DFT results

We ran r²SCAN on zinc-doped InAlP₂ (P-4m2) containing 3.4×10²⁰ cm⁻³ of substitutional Zn_In (3.12% of that sublattice) (long-range-ordered alloy, regularly spaced neutral dopants, constrained to the pristine r2SCAN cell, no SO coupling) (remark: not checked against measurements) and found that its host-core-aligned shift of the valence band maximum (VBM) with doping is 0.046 eV, its VBM spectral weight is 96 %, its Zn character of the VBM is 1.8 %, its CBM shift upon doping, with host-core alignment is 0.033 eV, its remaining spectral weight at the bottom of the conduction band is 100 % and its Zn-projected weight of the conduction-band edge is 0.5 %.
We ran harmonic transition-state theory on optB88-vdW//rev-vdW-DF2 on the reaction Ta(NH3)Cp2* → Ta(NH2)Cp2* + H* on N-terminated ε-TaN(10-11) (remark: the same calculation in rev-vdW-DF2 missed its lab check on barriers) and found that its log10 k_fwd (s⁻¹) at 200 °C is 5.5, its log10 k_fwd (s⁻¹) at 300 °C is 6.7, its log10 k_fwd (s⁻¹) at 400 °C is 7.6 and its log10 of the backward rate constant in site⁻¹ s⁻¹ at 300 °C and unit coverages is -6.2.
We ran r2SCAN+rVV10 on an antiparallel bilayer of GaSe-type AlS on HfS2 in AbC CbbC stacking (sites labeled bottom to top, uppercase for anions and lowercase for cations, strained to the same lattice parameter) (remark: not checked against measurements) and found that its energy relative to AbC AccA stacking is 63.74 meV per unit cell, its interlayer spacing d (between the facing atomic planes) is 3.691 Å and its potential step (top vacuum minus bottom vacuum) is 118.9 mV.
When B_Zr substitutional defect in amorphous Zr₄₁Si₁₁N₄₈ (mean of the per-site values) is calculated with PBEsol on r2SCAN geometries (remark: not checked against measurements; a learned potential made the glass), the E_sub (vs. bulk B and bulk Zr) is 2.62 eV.
When an F atom (bonded to Si of the surface; one of 3 alike) of reacted NF3 (split into N (on Si) and 3 × F (on Si)) on NH₂/H-terminated Si(100)-(2×1) (one of each per dimer, all NH₂ on the same side of the dimer row) (surface concentration Γ = 0.85 nm⁻²) is calculated with r2SCAN ΔSCF on r2SCAN+rVV10 geometries (remark: other products may be lower), the binding energy E_b of the fluorine 1s level with respect to the vacuum level of the surface without adsorbates (calibrated to one measured line) is 690.30 eV.
When a complex of a substitutional O impurity at the P site and a substitutional Mg impurity at the Ga site in zinc-blende GaP in F-43m (charge -2, atom: P with 3 Ga at 2.32 to 2.34 Å and 1 Mg at 2.58 Å, 2.6 Å from the defect) is calculated with r2SCAN ΔSCF (remark: such values missed their lab check, which had only other elements; one k-point can split like atoms by about 0.3 eV), the P 2p core-level shift (CLS) referenced to the ideal bulk crystal is -1.07 eV, the P 2p initial-state CLS vs. defect-free bulk is -1.12 eV and the final-state term of the P 2p CLS (referenced to the defect-free bulk) is 0.05 eV.
We ran rev-vdW-DF2 on Ru(dmpd)2 adsorbed on Ru(10-15) precovered with 5.9 O per nm² (1.69 nm² cell, dmpd: 2,4-dimethylpentadienyl) (remark: the layer rearranges into a higher form than its reference, and a lower one may exist; the search may have missed a lower arrangement of the layer) and found that its shortest Ru_ads–Ru_surf distance is 2.65 Å, its smallest bond length between H of the adsorbate and Ru of the surface is 1.96 Å, its smallest bond length between C of the adsorbate and Ru of the surface is 2.15 Å, its longest intra-adsorbate Ru-C bond length is 2.33 Å and its max. C-C bond length (adsorbate) is 1.52 Å.
When a complex of a Zn monovacancy and a substitutional N impurity at the O site in wurtzite ZnO in P6₃mc (net spin moment: 2 μB for charge +1, 1 μB for charge 0, metastable defect configuration for charge +1) is calculated with r²SCAN (remark: one charge is never the lowest (negative U); from an extrapolated curve; such barriers missed their lab check, and real ones can be far lower), the classical e⁻ capture barrier (CCD curve crossing, q_initial = +1) is 0.17 eV, the Marcus barrier for electron capture in charge state +1 is 0.14 eV and the Marcus hole-capture barrier, q = 0 is 0.01 eV.
We ran RPBE//r2SCAN+rVV10 on the etch step (*N)2(*NH)SiF + HF(g) → (*N)(*NH)SiF2 + *NH (HF breaking the Si-N back bond (to *N), with a neighbouring group of the surface as the proton's relay) on a-Si₃N₄ surface model with 4.3 NH₂ sites and 4.3 NH sites per nm² (reacting Si: initial d(Si-F) = 1.61 Å, d(Si-N) = 1.70, 1.78, 1.82 Å, 1.82 Å bond broken, 1.16 nm² supercell) (remark: not checked against measurements; its edge-sharing tetrahedra may be unusually reactive; one patch of a glass that a learned potential made; one site of one small amorphous model; the surface is metastable, as it has a lower form) and found that its reaction energy ΔE_r (product relative to isolated reactants) is -1.68 eV.
When amorphous indium zinc oxide (1:2 In:Zn) with one O replaced by N (taking the place of an O originally bonded to Zn 1.94 Å, In 2.17 Å, In 2.17 Å, Zn 2.32 Å, μ_e at the conduction band minimum, reservoirs ½N₂ and ½O₂) is calculated with r²SCAN (remark: a learned potential made the glass; not checked against measurements, and a related check on crystals missed; a single hole may be bound too weakly; one site in one model), the defect formation energy, q = 0 is 4.61 eV.
When a free-standing 0.58 nm diameter [100] nanowire of orthorhombic HfSi₂ in Cmcm (Hf₂Si₄ per period, 6 atoms in total) is calculated with r²SCAN (remark: magnetic here, unlike the bulk, perhaps spuriously; another spin state competes), the N(E_F) is 0.593 states/(eV atom).
When Cu(dmap)2 adsorbed on Al/Cu-terminated θ-CuAl2(101) (dmap: 1-dimethylamino-2-propoxide) is calculated with RPBE//rev-vdW-DF2 (remark: the same calculation in rev-vdW-DF2 missed its lab check on binding energies; a bond is so stretched that an adsorbate may be little more than its pieces; some starts fell apart, so it may be short-lived), the harmonic ΔG_ads at 200 °C, 10 Pa is -0.92 eV, the harmonic ΔG_ads at 300 °C, 10 Pa is -0.63 eV and the harmonic ΔG_ads at 400 °C, 10 Pa is -0.35 eV.